DFT results

Task: estimate the rev-vdW-DF2 result for gaseous Zr2(C8H13O3)2(OiPr)6 (C8H13O3 has SMILES CC([O-])=CC(=O)OC(C)(C)C) (from the crystal with space group P-1, 2 formula units per primitive cell).
Answer: lowest harmonic vibrational wavenumber 11 cm^-1